Simulation summary

Formula; Symmetry; Case; Theory; Remark; Result
YSc2InGa2N6; Cm; -; PET-OMat-S (machine-learned potential); doubtful: the cell and its end members may not have kept one structure; energy of mixing from Sc3InGa2N6 and Y3InGa2N6 in the Cm structure 23.24 meV/atom
Ti3Ta3Ru4Cu2; P-3m1; neutral Ru vacancy (8-fold site), 36-atom cell; DFT (PBE); -; density of states within about 0.4 eV of the Fermi level 0.643 states/eV per atom
MgZnO2; -; (010) film, about 11 Å thick ({10-10} on the underlying hexagonal axes), with Sn for the outermost Mg; DFT (PBEsol); -; electron affinity 3.42 eV
Ba2SrHfTi2O9; Cmmm; -; DFT (PBEsol); -; energy of formation -3.33 eV per atom